{"formula": "I4/mmm Na4OI2(001) on Pbcm TlF(100)", "xc": "r2SCAN+rVV10 with HSE06 band edges", "barrier height for holes going from Na4OI2 to TlF [eV]": 0.591, "barrier height for electrons going from TlF to Na4OI2 [eV]": 0.820}
{"formula": "cubic MgSe2 (110)/tetragonal Zn3P2 (100) junction", "xc": "r2SCAN+rVV10 with HSE06 band edges", "barrier height for holes going from MgSe2 to Zn3P2 [eV]": -0.819, "barrier height for electrons going from Zn3P2 to MgSe2 [eV]": 0.675}
{"formula": "trigonal PtS2 (0001)/orthorhombic GeSe (100) junction", "xc": "r2SCAN+rVV10 with HSE06 band edges", "barrier height for holes going from PtS2 to GeSe [eV]": -0.690, "barrier height for electrons going from GeSe to PtS2 [eV]": -0.822}
{"formula": "monoclinic Lu2WO6 (001)/tetragonal CuGaS2 (110) junction", "xc": "r2SCAN+rVV10 with HSE06 band edges", "barrier height for holes going from Lu2WO6 to CuGaS2 [eV]": -2.65, "barrier height for electrons going from CuGaS2 to Lu2WO6 [eV]": -0.0926}
{"formula": "P21/c SrBiO3(010) on Pn-3m Cu2O(110)", "xc": "r2SCAN+rVV10 with HSE06 band edges", "barrier height for holes going from SrBiO3 to Cu2O [eV]": 0.0785, "barrier height for electrons going from Cu2O to SrBiO3 [eV]": -0.784}
{"formula": "rhombohedral Sb2Te3 (0001)/orthorhombic Cu3PSe4 (010) junction", "xc": "r2SCAN+rVV10 with HSE06 band edges", "barrier height for holes going from Sb2Te3 to Cu3PSe4 [eV]": 0.448, "barrier height for electrons going from Cu3PSe4 to Sb2Te3 [eV]": -0.412}
{"formula": "cubic Si (100)/cubic La2Sn2O7 (100) junction", "xc": "r2SCAN+rVV10 with HSE06 band edges", "barrier height for holes going from Si to La2Sn2O7 [eV]": 2.36, "barrier height for electrons going from La2Sn2O7 to Si [eV]": -0.960}
{"formula": "R-3m RbLuSe2(10-11) on I-42d CuGaSe2(110)", "xc": "r2SCAN+rVV10 with HSE06 band edges", "barrier height for holes going from RbLuSe2 to CuGaSe2 [eV]": 0.580, "barrier height for electrons going from CuGaSe2 to RbLuSe2 [eV]": 1.87}